Calculated properties

r2SCAN+rVV10 predicts that InCrGaF6 (space group C2) has an electron effective mass of 1.78 mₑ.
HLE16 gives Tl3AgH4 (space group Imm2) (on the lattice of Cs3AgH4) (remark: doubtful) an electron effective mass of 0.50 mₑ.
HSE06 gives Mg2AgAlTe4 (space group I-42m) (-0.5% biaxial strain in the (100) plane) an electron effective mass of 0.17 mₑ.
HSE06 predicts that Pb3MoO6 (space group C2/m) has an electron effective mass of 0.66 mₑ.
WC predicts that LaLuO3 (space group R-3c) has an electron effective mass of 0.59 mₑ.
r²SCAN gives In3Ga4P6As (space group R3m) (+2% biaxial strain in the (0001) plane) an electron effective mass of 0.10 mₑ.
HSE06 predicts that RbAg2TlSe2 (space group P-3m1) has an electron effective mass of 0.11 mₑ.
r²SCAN predicts that Y3In2N5 (space group Immm) has an electron effective mass of 0.17 mₑ.
r²SCAN gives Mg3Sc2O6 (space group R3m) an electron effective mass of 0.79 mₑ.
HSE06 gives triclinic Mg2V2O7 (-0.5% uniaxial strain along [010]) (remark: doubtful) an electron effective mass of 4.29 mₑ.
vdW-DF gives Hf2TiGeO8 (space group Cmmm) an electron effective mass of 0.89 mₑ.
r²SCAN gives Na2ZnGeTe4 (space group I-4) (on the lattice of Na2ZnSnTe4) an electron effective mass of 1.44 mₑ.
r2SCAN+rVV10 predicts that Mn2GeBr6 (space group P-31m) (remark: doubtful) has an electron effective mass of 2.96 mₑ.
PBEsol predicts that Cd2Mg6S5Te3 (space group P3m1) has an electron effective mass of 0.21 mₑ.
HISS+SOC gives C10H8I2N2Pd (space group C2/c) (remark: doubtful) an electron effective mass of 2.79 mₑ.
r²SCAN predicts that Ag2MnSiSe4 (space group I-4) has an electron effective mass of 0.20 mₑ.
PBEsol gives K2H2Te (space group C2/c) (remark: doubtful) an electron effective mass of 0.48 mₑ.
HSE06 predicts that beta-GaN has an electron effective mass of 0.20 mₑ. In the lab, it shows an electron mass of 0.15 m_e (zincblende).
MS2 gives K3AlF6 (space group R-3) an electron effective mass of 0.56 mₑ.
r²SCAN gives Mg2Sc2MnS6 (space group C2/m) an electron effective mass of 0.57 mₑ.
PBEsol predicts that ordered Al1.5Ga0.5Se3 (space group Cm) (-1.5% biaxial strain in the (001) plane) has an electron effective mass of 0.37 mₑ.
r²SCAN predicts that Cs2NiBrCl5 (space group I4mm) (+1.2% biaxial strain in the (001) plane) (remark: doubtful) has an electron effective mass of 1.10 mₑ.
LDA predicts that ordered Mg0.8Zn0.2S (space group R3m) (+1.5% uniaxial strain along [11-20], other dimensions held) has an electron effective mass of 0.23 mₑ.
HSE06+D3 gives CB4Cl6O (space group R3m) (at 1.5 GPa) (remark: doubtful: the result may have an error that comes from the set-up or the analysis) an electron effective mass of 1.87 mₑ.
r²SCAN gives Sr2Ag2SeTeF2 (space group Cmm2) an electron effective mass of 0.28 mₑ.
PBEsol predicts that Pb2ZnS2Se (space group Cmc21) (on the lattice of Cd2ZnS2Se) (remark: doubtful) has an electron effective mass of 0.29 mₑ.
HSE06 gives MgLi2SiS4 (space group I-42m) an electron effective mass of 0.51 mₑ.
vdW-DF3-opt1 predicts that Cs3TaO2S2 (space group Imm2) has an electron effective mass of 0.55 mₑ.
r²SCAN predicts that Y2C3N6 (space group C2/m) has an electron effective mass of 0.80 mₑ.
r²SCAN predicts that MgHgCdSe3 (space group P3m1) has an electron effective mass of 0.08 mₑ.
r²SCAN predicts that TlLi2BiCl6 (space group R-3) (at 2 GPa) has an electron effective mass of 0.76 mₑ.
r2SCAN+D3(BJ) predicts that C2H8N4O3 (space group P21/c) (at 0.5 GPa) has an electron effective mass of 2.90 mₑ.